magnesium at the Σ5 (310)[001] symmetric tilt grain boundary in fcc copper, solute replacing Cu at 2.1 Å from the GB plane, coverage of 1 atom per 0.81 nm²
functional: DFT-r2SCAN
remark: this method missed its lab check
energy of the segregated solute minus that of the solute on a substitutional site in bulk Cu: -0.16 eV